## Lu5Ir3B (P63/mcm)
r²SCAN results
largest local moment: 0.18 μ_B
μ_0M_s: 0.03 T
unsigned degree of spin polarisation at EF: 2 %
E(lowest non-FM order) − E(FM): 2 meV per magnetic atom

## LiTlPdF6 (P312, #149)
r²SCAN results
largest local moment: 1.40 μ_B
μ_0M_s: 0.00 T
E(lowest non-FM order) − E(FM): -6 meV per magnetic atom

## Na2BeCoO4 (Pc, #7)
r²SCAN results
largest local moment: 2.96 μ_B
μ_0M_s: 0.00 T
E(lowest non-FM order) − E(FM): -25 meV per magnetic atom

## O3-LiVO2
r²SCAN results
largest local moment: 1.41 μ_B
μ_0M_s: 0.00 T

## CeNiIn2 (Cmcm)
r²SCAN results
largest local moment: 0.98 μ_B
unsigned degree of spin polarisation at EF: 0.0 %

## NpOsPt (Cm)
GGA-PBE results
largest local moment: 3.69 μ_B
μ_0M_s: 0.74 T
unsigned degree of spin polarisation at EF: 71 %
E(lowest non-FM order) − E(FM): 29 meV per magnetic atom

## FeSeBr7 (Pc, #7)
r²SCAN+rVV10 results
largest local moment: 3.75 μ_B
μ_0M_s: 0.00 T
E(lowest non-FM order) − E(FM): -3 meV per magnetic atom

## CuMnF4 (P2_1/c, #14)
r²SCAN results
largest local moment: 4.11 μ_B
μ_0M_s: 0.68 T
E(lowest non-FM order) − E(FM): 6 meV per magnetic atom

## CsCr2F5 (C2/m, #12)
r²SCAN+U results
largest local moment: 3.16 μ_B
μ_0M_s: 0.34 T
E(lowest non-FM order) − E(FM): -57 meV per magnetic atom

## MnNiP (P-62m, #189)
r²SCAN results
largest local moment: 3.24 μ_B
μ_0M_s: 0.00 T
unsigned degree of spin polarisation at EF: 0.0 %
E(lowest non-FM order) − E(FM): -56 meV per magnetic atom

## Ba4SbSe2 (Cmmm)
r²SCAN+rVV10 results
largest local moment: 0.05 μ_B

## Sr2Ir3Cu7 (P6/mmm, #191)
r²SCAN results
remark: the magnetic order is undecided
largest local moment: 0.47 μ_B
μ_0M_s: 0.00 T
unsigned degree of spin polarisation at EF: 0.0 %
E(lowest non-FM order) − E(FM): -0.9 meV per magnetic atom